[LDA on rescaled PBEsol geometries] cubic titanium mononitride (Fm-3m, No. 225), densely packed B-step with triangular microfacets on the Ti termination of the (111) surface, unreconstructed single-layer step, vicinal (553) surface, terrace width 11.2 Å, second most stable edge termination in PBEsol at mid-range chemical potentials, lowest-coordinated atom Ti (CN 2), deficit of 0.33 N atoms per period relative to bulk and terraces (remark: such dipoles came out smaller than the few measured ones): dipole moment per step-edge period μ_step (positive for a work function decrease) = 0.490 D
[r²SCAN+rVV10 on rescaled PBEsol geometries] hexagonal cobalt metal (P63/mmc, No. 194), step edge parallel to [1-210] (vicinal tilt toward (10-10)) between (10-11) terraces, (30-32) vicinal slab, no reconstruction, step height 1 layer, terrace width 12.5 Å, short first interlayer spacing on the terrace, second-lowest-energy step-edge termination (PBEsol), minimum coordination number 6 at Co (remark: such dipoles came out smaller than the few measured ones): dipole moment per step-edge period μ_step (positive for a work function decrease) = 0.202 D